formula, system, theory, result
aqueous [MoF5(H2O)]⁻, "octahedral, triplet", B3LYP-D4/C-PCM with no outer waters, minimum Mo–F bond length 1.940 Å; greatest distance from Mo to a bonded F atom 1.978 Å; bond length R(Mo–OH₂) 2.196 Å
[MoF₂(OH)₄]2- in aqueous media, "octahedral, S = 1", B3LYP-D4/C-PCM with no outer waters, minimum Mo–F bond length 2.037 Å; greatest distance from Mo to a bonded F atom 2.062 Å; shortest molybdenum–hydroxide bond length 1.976 Å; longest Mo–O(hydroxo) distance 2.061 Å
[MoOF₃(OH)₂]2- in aqueous media, "octahedral, S = 1/2", B3LYP-D4/C-PCM with no outer waters, minimum Mo–F bond length 2.021 Å; greatest distance from Mo to a bonded F atom 2.071 Å; Mo–O(oxo) bond distance 1.714 Å; Mo–O distance to the hydroxido ligand 1.984 Å
aqueous [MoF5(H2O)]²⁻, "octahedral, quartet", B3LYP-D4/C-PCM with no outer waters, minimum Mo–F bond length 2.039 Å; greatest distance from Mo to a bonded F atom 2.068 Å; bond length R(Mo–OH₂) 2.247 Å
aqueous [MoF6(H2O)], "capped trigonal prismatic, singlet", B3LYP-D4/C-PCM with no outer waters, minimum Mo–F bond length 1.857 Å; greatest distance from Mo to a bonded F atom 1.869 Å; bond length R(Mo–OH₂) 2.244 Å
aqueous [MoF₅(H₂O)] complex, "octahedral, S = 1/2", B3LYP-D4/C-PCM with no outer waters, minimum Mo–F bond length 1.846 Å; greatest distance from Mo to a bonded F atom 1.901 Å; bond length R(Mo–OH₂) 2.095 Å
[MoOF₄(OH)]2- in aqueous media, "octahedral, S = 1/2", B3LYP-D4/C-PCM with no outer waters, minimum Mo–F bond length 1.981 Å; greatest distance from Mo to a bonded F atom 2.055 Å; Mo–O(oxo) bond distance 1.707 Å; Mo–O distance to the hydroxido ligand 1.978 Å